* Gd5Lu3O12 [I212121]: r2SCAN meta-GGA nearest neighbours (Lu–O) 2.22 Å, nearest neighbours (Gd–O) 2.27 Å
* Ba₁₂Ag₆Al [Im3̄]: r2SCAN meta-GGA nearest neighbours (Ag–Ag) 2.82 Å, nearest neighbours (Ba–Ag) 3.34 Å, nearest neighbours (Ba–Al) 4.05 Å
* Hg₃Tl₄S₂ [C2/m]: r2SCAN+rVV10 nearest neighbours (Tl–S) 2.87 Å, nearest neighbours (Hg–Hg) 3.05 Å, nearest neighbours (Hg–Tl) 3.06 Å
* FeSbAs [P2₁/c]: r2SCAN meta-GGA nearest neighbours (Fe–As) 2.39 Å, nearest neighbours (Fe–Sb) 2.58 Å
* CaCuGe [P6̄m2]: r2SCAN meta-GGA nearest neighbours (Cu–Ge) 2.46 Å, nearest neighbours (Ca–Ge) 3.11 Å
* WFePt6 [C2/m]: r2SCAN meta-GGA nearest neighbours (W–Pt) 2.73 Å, nearest neighbours (Pt–Pt) 2.74 Å, nearest neighbours (Fe–Pt) 2.76 Å
* Sr₂In₇Ga [P4̄m2]: r2SCAN meta-GGA nearest neighbours (In–In) 2.79 Å, nearest neighbours (In–Ga) 2.88 Å, nearest neighbours (Sr–In) 3.70 Å
* Cu₅PdS₄ [Pmmn]: r2SCAN meta-GGA nearest neighbours (Cu–S) 2.20 Å, nearest neighbours (Pd–S) 2.43 Å
* AlPO4-31 [R-3]: r2SCAN meta-GGA nearest neighbours (P–O) 1.52 Å, nearest neighbours (Al–O) 1.73 Å
* LiTlGa₂Cl₈ [R3̄]: r2SCAN+rVV10 nearest neighbours (Ga–Cl) 2.18 Å, nearest neighbours (Li–Cl) 2.58 Å, nearest neighbours (Tl–Cl) 3.54 Å
* Rb2MgHf2Se6 [C2/m]: r2SCAN+rVV10 nearest neighbours (Hf–Se) 2.67 Å, nearest neighbours (Mg–Se) 2.74 Å, nearest neighbours (Rb–Se) 3.37 Å
* La₂CF [R3̄m]: r2SCAN meta-GGA nearest neighbours (La–C) 2.62 Å, nearest neighbours (La–F) 2.77 Å
* C20H20N2O6 [P-1]: r2SCAN+rVV10 nearest neighbours (C–H) 1.08 Å, nearest neighbours (H–O) 1.09 Å, nearest neighbours (C–O) 1.22 Å, nearest neighbours (C–N) 1.34 Å, nearest neighbours (C–C) 1.39 Å
* Ti₄AlC₂ [Cmcm]: r2SCAN meta-GGA nearest neighbours (Ti–C) 2.10 Å, nearest neighbours (Ti–Al) 2.62 Å
* C₂₂H₂₂Cl₂CuN₂O₈S₂ [P1̄]: r2SCAN+rVV10 nearest neighbours (H–C) 1.08 Å, nearest neighbours (N–C) 1.32 Å, nearest neighbours (C–C) 1.37 Å, nearest neighbours (O–Cl) 1.44 Å, nearest neighbours (C–S) 1.76 Å, nearest neighbours (N–Cu) 2.01 Å
* Cs3TmY2Te6 [C2/m]: r2SCAN+rVV10 nearest neighbours (Tm–Te) 3.07 Å, nearest neighbours (Y–Te) 3.10 Å, nearest neighbours (Cs–Te) 3.76 Å